perovskite LaAlO3, (001) film at +3% biaxial strain, space group Imma, pseudocubic axes a ≤ b, single domain at 0 K and fixed strain
functional: r2SCAN+rVV10 with PBEsol's Born charges and ε∞
remark: not checked against measurements
average total (electronic + ionic) dielectric constant: 32.0
static k value in the film thickness direction: 23.6
εs along a: 36.2
εb(0): 36.3
static εr along c: 23.6

polar o-Hf0.5Zr0.5O2 with 18.8% of the cations replaced by Bi and 4.69% of the O sites left vacant as compensation, stress-free, one quasi-random Hf13Zr13Bi6O61 cell
functional: r2SCAN+rVV10
mean qB(Bi): 1.99 e
mean qB(Hf): 2.73 e
mean qB(Zr): 2.68 e
mean qB(O): -1.35 e

amorphous In-Zn oxide (In:Zn = 2:1), In atom (bonded to 6 O at 2.10 to 2.30 Å), defect-free, quenched sample 1
functional: r2SCAN with semicore states
remark: such values missed their lab check, which had only other elements; a learned potential made the glass
¹¹⁵In NQCC (C_Q): -190 MHz

organosilicate glass (SiCOH) with one methyl group to each Si (modelled as Si22C22O33H66), one NH3 molecule, at one cell's lowest site, centred 1.94 Å from the nearest atom of the undisturbed glass, closest contact H to H 2.29 Å
functional: r2SCAN on r2SCAN+rVV10 geometries
remark: not checked against measurements; the glass is a bond-switching model
gas insertion energy E_ins (w.r.t. the free gas, negative for binding): -0.18 eV

Ir(111), with a quarter layer of O in fcc hollows (2×2), C atom (in C14H17Ru; bonded to 2 H and 2 C; one of 2 alike) of the adsorbed product of the step Ru(EtCp)2 → C14H17Ru* + H* (Ru(EtCp)2 dissociates at a C-H bond of an ethyl's CH3), coverage 0.98 per nm²
functional: PBEsol ΔSCF on r2SCAN+rVV10 geometries
remark: not checked against measurements; the product may have lower forms
core-level C 1s binding-energy shift (relative to C bonded to 2 H and 2 C in gaseous Ru(EtCp)2, after adding the adsorbate-free surface's work function): -1.04 eV

clean (111)-oriented copper surface, one impact of a neutral 50 eV Ar atom, incident along the normal, aimed at a point 0.1 Å from the highest Cu atom, on a line that passes 0.10 Å from Cu at the top and 1.36 Å from Cu 2.1 Å below the top, slab at 0 K
functional: r2SCAN molecular dynamics
remark: one trajectory, not a mean
final kinetic energy of the remaining atoms after 172 fs: 11.94 eV
ΔE_pot at end of run (172 fs): 20.54 eV
energy transferred to the surrounding solid, modelled by damping, over the full 172 fs trajectory: 12.11 eV

disilicon dinitride oxide [Cmc2_1], Si-site Cu (Cu_{Si}), charge -1, spin 1, about C1 symmetry, nucleus: Si with 1 O at 1.64 Å and 3 N at 1.69 to 1.74 Å, 3.08 Å from the atom with the most spin
functional: HSE06
remark: the isotropic part lacks core polarization
²⁹Si HFC Axx (principal value of smallest magnitude): -1.49 MHz
middle principal silicon-29 HFC value by magnitude: -2.24 MHz
largest-magnitude principal component of A(²⁹Si): -4.71 MHz

beta-gallium oxide [C2/m], Ga-site Mg next to H at an interstitial site (Mg_{Ga}–H_{i}), charge +1, spin 1/2, on the Ga site with 6 O at a mean 2.00 Å, about C1 symmetry, nucleus: O with 2 Ga at 1.92 to 2.11 Å and 1 Mg at 2.13 Å, with the most spin
functional: r2SCAN on HSE06 geometries
remark: in a test radical the isotropic part was over 25% off the all-electron value
isotropic ¹⁷O HFCC: -91.7 MHz
¹⁷O anisotropic HFCC A_aniso (A∥ = A_iso + 2A_aniso): -111 MHz

Ni2In3 [P-3m1]
functional: r2SCAN with spin–orbit coupling
remark: not checked against measurements
specific Sharvin conductance, (0001) plane: 0.425 ×10¹⁵ S/m²
specific Sharvin conductance, (10-10) plane: 0.551 ×10¹⁵ S/m²
specific Sharvin conductance, (11-20) plane: 0.539 ×10¹⁵ S/m²
specific Sharvin conductance, (10-11) plane: 0.523 ×10¹⁵ S/m²
average Sharvin conductance per unit area over all plane orientations: 0.513 ×10¹⁵ S/m²

α-Al2O3 [R-3c], interstitial Ir, net spin 0 μB at charge +3 and 1 μB at charge +2, in a metastable form at charge +3
functional: HISS
remark: the same atoms are lower as another defect; the carrier changes its orbital on the way; from an extrapolated curve; such barriers missed their lab check, and real ones can be far lower
classical e⁻ capture barrier (CCD curve crossing, q_initial = +3): 0.94 eV

pair of neutral Co and Os atoms in vacuum, lowest electronic state found, spin-unrestricted
functional: scalar-relativistic r2SCAN
N↑ − N↓ at 0.8 Å separation: 3
N↑ − N↓ at 0.9 Å separation: 3
N↑ − N↓ at 1 Å separation: 3
N↑ − N↓ at 1.1 Å separation: 1
N↑ − N↓ at 1.2 Å separation: 1
N↑ − N↓ at 1.3 Å separation: 1

interfacial Zn in the Cu(111)/bcc-Ta(110) coincidence-lattice supercell, most stable site, one solute atom per 0.78 nm², matched at 14:10 surface cells, rotated by 10.2°, Ta strained by 3.1% and -2.7%
functional: r²SCAN
remark: an idealized interface, with no sites tried inside the Ta
nearest Cu neighbor distance of the Zn solute: 2.50 Å
net Bader charge of the Zn solute: 0.23 e
Voronoi cell volume of the Zn solute: 12.1 Å3

interstitial O in non-crystalline In-Ga oxide of metal ratio In:Ga = 1:1, at a site where it rests at charge 0 as a peroxide ion, with O bonded to Ga at 2.00 Å, In at 2.16 Å, and O bonded to In at 2.22 Å, In at 2.34 Å, In at 2.53 Å
functional: DD-PBE0
remark: a learned potential made the glass; not checked against measurements, and a related check on crystals missed; a single hole may be bound too weakly; one site in one model
(0/1−) charge transition level below the CBM: 0.92 eV
(1−/2−) charge transition level below the CBM: 1.76 eV
(0/1−) charge transition level above the VBM: 2.79 eV
(1−/2−) charge transition level above the VBM: 1.95 eV

amorphous InGaZnO4 cooled from the melt at 270 K/ps, O atom (bonded to 2 Ga and 1 Zn; to 2 Ga and 2 Zn without the defect; 2.29 Å from the defect) at an O vacancy (charge +2; the missing O was bonded to 1 In, 2 Ga and 1 Zn; nearest metals Ga at 2.1 Å, In at 2.2 Å, Ga at 2.3 Å, Zn at 2.4 Å and Ga at 3.6 Å)
functional: LAK on r2SCAN geometries
remark: such values missed their lab check; a learned potential made the glass
¹⁷O quadrupole coupling constant (C_Q): 5.95 MHz

Sn_In with added H near the a-HfO2/a-In2O3 interface, 3.0 Å into the amorphous In2O3 from interface 1
functional: r²SCAN
remark: one site in one model; the glass itself may hold the carrier; includes a wider rearrangement of the stack; the same calculation in HSE06 missed its lab check
(+4/+2) charge transition level above the VBM of amorphous In2O3: 0.35 eV

the reaction CH2CO* → CH2C* + O* on Rh(111)
functional: rev-vdW-DF2
remark: not checked against measurements
ΔEr (each adsorbed species calculated separately): -0.28 eV

gaseous CdO, name: cadmium monoxide
functional: ωB97X-D3(BJ)
remark: the neutral has a lower form
Hirshfeld charge q(Cd): 0.37 e
Hirshfeld charge q(O): -0.37 e

monoclinic hafnium oxide, O-site Se (Se_{O}), charge 0, on the O site with 3 Hf at 2.04 to 2.14 Å, atom: Hf with 6 O at 2.03 to 2.26 Å and 1 Se at 2.65 Å, 2.6 Å from the defect
functional: r²SCAN
ground-state partial charge on hafnium from Bader analysis: 2.57 e
change in Hf Bader charge relative to the perfect crystal: -0.08 e

EtI adsorbed on bare α-MoO3(010), coverage 0.77 per nm², intact
functional: r2SCAN+rVV10
shortest nonbonded distance from I of the adsorbed species to O of the substrate surface: 3.40 Å
largest I-C bond length change upon adsorption: 0.007 Å
largest C-H bond length change upon adsorption: 0.005 Å
largest change in C–C bond distance upon adsorption: 0.000 Å

atomic F adsorbed on Ru(0001) precovered with 5.9 I per nm², 1.02 nm² cell
functional: rev-vdW-DF2
nearest surface Ru distance from adsorbate F: 1.96 Å

Si impurity at the coincidence-matched Rh(111)/bilayer-graphene heterointerface, most stable site, one solute atom per 0.81 nm², matched at 13:16 surface cells, rotated by 13.9°, graphene strained by -1.6% and -1.6%
functional: r2SCAN+rVV10
remark: an idealized interface, with no sites tried inside the graphene
nearest Rh neighbor distance of the Si solute: 2.50 Å
net Bader charge of the Si solute: 0.56 e
m_Hirshfeld of the Si solute: 0.00 μB
Voronoi cell volume of the Si solute: 15.6 Å3

the gas-phase dissociative electron attachment e⁻ + MgEtCl → MgCl + C2H5⁻
functional: CCSD(T)//ωB97X-D3(BJ)
remark: not checked against measurements
thermochemical threshold Eth(0 K): 2.67 eV

C2H6(a) → C2H5(a) + H(a) on RhAl(110)-Al/Rh
functional: RPBE//rev-vdW-DF2
remark: not checked against measurements
ΔEr (each adsorbed species calculated separately): 0.58 eV

the aqueous half-reaction [IrCl2(H2O)4]²⁺ + e⁻ ⇌ [IrCl2(H2O)4]⁺
functional: ωB97M-V/SMD//B3LYP-D4 with 12 explicit outer waters
remark: the method's mean absolute error on like measurements is 0.19 V
standard electrode potential vs SHE: 1.65 V

CHNH on the mixed aluminum/cobalt-terminated CoAl (110) surface
functional: r2SCAN+rVV10//rev-vdW-DF2
remark: the same calculation in rev-vdW-DF2 missed its lab check; the slab's lower magnetic state isn't used
reaction energy to form it from the gases CH4, NH3 and H2: 0.66 eV

abstraction reaction SiH2Cl2 + O → SiHCl2 + OH in the gas phase
functional: ωB97M-V//ωB97X-D3(BJ)
enthalpy change from reactants to products at 298 K: -43.9 kJ mol⁻¹
Gibbs free energy of the products relative to the reactants at 100 °C and 1 bar: -55.9 kJ mol⁻¹
Gibbs free energy of the products relative to the reactants at 200 °C and 1 bar: -59.2 kJ mol⁻¹
Gibbs free energy of the products relative to the reactants at 300 °C and 1 bar: -62.5 kJ mol⁻¹
Gibbs free energy of the products relative to the reactants at 400 °C and 1 bar: -65.7 kJ mol⁻¹

rhombohedral B13N2
functional: rev-vdW-DF2
remark: has imaginary modes
d_min(B-B): 1.715 Å
minimum B-N distance: 1.428 Å
d_min(N-N): 2.857 Å

normal As-As bond close to the interface between Al2O3 and the As-terminated In0.5Ga0.5As(001) surface, 1.2 Å into the In0.5Ga0.5As from interface 1, the upper As-terminated (001) face of In0.5Ga0.5As against Al2O3, total charge 0, reaction: among the atoms of As-As + H2O, a step that breaks As-Al and O-H and forms As-H
functional: r2SCAN + harmonic transition-state theory
remark: one path at one site in one model; a more direct path may be much lower; only H's modes are counted; no tunnelling; not checked against measurements
H/D KIE for the forward step at 125 °C: 5.0
H/D KIE for the forward step at 400 °C: 2.7
reverse-rate isotope ratio, H over D, at T = 125 °C: 2.2
reverse-rate isotope ratio, H over D, at T = 400 °C: 1.7

silicon, substitutional Bi impurity (Bi_{Si}), charge +1, no free-carrier scattering
functional: HSE06 (partly with r2SCAN force constants) + T-matrix and Boltzmann transport
remark: the same calculation in r2SCAN missed its lab check on dopants that give free carriers; from a small supercell, whose images affect the defect strongly
phonon thermal conductivity at room temperature and a defect density of 1 × 10¹⁷ cm⁻³: 171 W/mK
kL (300 K, defect conc. 1e18 cm⁻³): 159 W/mK
κL at room temperature with 1 × 10¹⁹ defects/cm³: 125 W/mK
lattice thermal conductivity at room temperature for a defect concentration of 1 × 10²⁰ cm⁻³: 61.0 W/mK

gaseous Cu(P(CH3)3)Cp, 10 Pa in 100 Pa of N2
functional: unimolecular rate theory on r2SCAN-D4//PBE0-D3(BJ)
remark: the same calculation in ωB97M-V missed its lab check on main-group rates
log10 of an upper bound on the summed rates of all one-step unimolecular decomposition channels in s⁻¹ at 100 °C: -17.1
log10 of an upper bound on the summed rates of all one-step unimolecular decomposition channels in s⁻¹ at 200 °C: -9.5
log10 of an upper bound on the summed rates of all one-step unimolecular decomposition channels in s⁻¹ at 300 °C: -4.5
log10 of an upper bound on the summed rates of all one-step unimolecular decomposition channels in s⁻¹ at 400 °C: -1.1
temperature for an upper-limit total one-step unimolecular decomposition rate of 0.01 s⁻¹: 370 °C

La2Ru3Ge5 [Ibam], r2SCAN structure, axes c < a < b
functional: r2SCAN with spin–orbit coupling + Boltzmann transport with a constant mean free path
remark: the same calculation in r2SCAN missed its lab check; so anisotropic that a polycrystal's value can lie far from the mean
295 K Hall concentration (unsigned, from the mean Hall coefficient): 0.265 ×10²² cm⁻³
Hall mobility at 295 K divided by the mean free path in nm: 2.90 cm²/(V s)

ferroelectric orthorhombic phase of HfO2 with 6.25% Ce on cation sites, the dopants filling neighbouring cation layers perpendicular to [010] one after another, stress-free, Hf30Ce2O64 cell, single domain, axis 1 the long one and 3 along the polarization as counted from fluorite
functional: HSE06
remark: not checked against measurements
piezoelectric charge coefficient (d33): -2.0 pm/V
piezoelectric charge coefficient (d31): -3.9 pm/V
piezoelectric charge coefficient (d32): -1.5 pm/V
piezoelectric charge coefficient (d15): -3.3 pm/V
piezoelectric charge coefficient (d24): 5.6 pm/V
d33,f piezo coefficient of a clamped thin film (c-axis direction): -3.56 pm/V